Calculated properties

## Ag2Pt3Ba [P6/mmm], in the unit cell of BaPt3Cu2
LDA results
computed bandgap energy: 0.00 eV

## Ca4NAsTe [Cmcm]
LDA results
computed bandgap energy: 0.50 eV

## ScCaBa2Sb2 [P-4m2]
vdW-DF3-opt1 results
computed bandgap energy: 0.00 eV

## Na2BrCl [Cmmm]
r2SCAN results
computed bandgap energy: 5.07 eV

## Rb2CsP [Fm-3m], in the unit cell of CsRb2As
PBEsol results
computed bandgap energy: 0.72 eV

## B5N2P2As [R3m]
HSE06 results
computed bandgap energy: 0.76 eV

## PdCoGe2Si2 [R-3m]
r2SCAN+rVV10 results
computed bandgap energy: 0.00 eV

## Tl3TeBr [C2/m]
OFR2 results
computed bandgap energy: 0.59 eV

## SrCuYSe3 [P21/m]
revPBE0 results
computed bandgap energy: 2.25 eV

## CdPt2Y2 [C2/m]
HSE06 results
computed bandgap energy: 0.00 eV

## ZrNiAgAl [P-3m1]
PBEsol+DMFT results
computed bandgap energy: 0.00 eV

## CuAu-ordered AlCuS2
r2SCAN results
computed bandgap energy: 1.96 eV
experiment: AlCuS2 (I-42d): band gap = 3.45 eV

## Al4In2P3As3 [P3m1], under biaxial strain of -1% in the (0001) plane
r2SCAN results
computed bandgap energy: 0.97 eV

## GaTaP [P4/nmm], in the unit cell of TaSiP
HSE03 results
computed bandgap energy: 0.00 eV

## W5MoTa4 [P4/mmm]
MS1 results
computed bandgap energy: 0.00 eV

## Al4Ga3ScN8 [P3m1]
DD-PBE0 results
computed bandgap energy: 4.30 eV

## MnP-type PdSi [Pnma], -2.4% uniaxial strain along [001]
LDA results
computed bandgap energy: 0.00 eV
experiment: unstrained PdSi (B31, Pnma): band gap = 0 eV (a metal, no gap)

## Cs2GeCl4Br2 [I4/mmm]
r2SCAN results
computed bandgap energy: 1.96 eV

## TiAs2O6Br2 [P-3]
r2SCAN+D3(BJ) results
remark: doubtful: the cells may differ in a second way, such as a distortion that only some of them made, so their differences needn't come from the stated change
computed bandgap energy: 2.18 eV

## KScTe2 [P63/mmc], on the lattice of RbScTe2
HSE06 results
computed bandgap energy: 1.66 eV

## AlIn2AgF6 [Fm-3m]
HISS results
computed bandgap energy: 4.21 eV

## Si2Ge3C [Cm]
HSE06 results
computed bandgap energy: 0.00 eV

## In2GaAlSbP3 [P1]
HSE06 results
computed bandgap energy: 1.44 eV

## CuRuNbMo [P2/m]
r2SCAN results
computed bandgap energy: 0.00 eV

## BeMg3S4 [R-3m]
DD-r2SCANH results
computed bandgap energy: 3.87 eV

## NaBa4CuC2O10 [I-42m], at 12 GPa
DD-RSH-CAM results
computed bandgap energy: 5.36 eV

## NbFr2SeI3Cl2 [Cm]
DSH results
computed bandgap energy: 2.83 eV

## K2Rb3CsAs2 [P3m1], -2% axial strain in the [0001] direction
LDA results
computed bandgap energy: 0.00 eV

## K2ThBr6 [P-31m]
RS-DDH results
computed bandgap energy: 7.21 eV

## BaTaNbO6 [Cm], -0.75% uniaxial strain along [001]
HSE06 results
computed bandgap energy: 5.15 eV

## InYS2 [R-3m]
PBEsol results
computed bandgap energy: 0.88 eV

## TaV2ZrN4 [P2/m]
r2SCAN results
computed bandgap energy: 0.00 eV